{"compound": "InAlPSb", "space_group": "Pmc21", "method": "HSE06", "volume [Å³/atom]": 27}
{"compound": "Sn3GeO8", "space_group": "P-4m2", "system": "+1% biaxial strain in the (110) plane", "method": "r²SCAN+D3(BJ)-ATM", "volume [Å³/atom]": 13}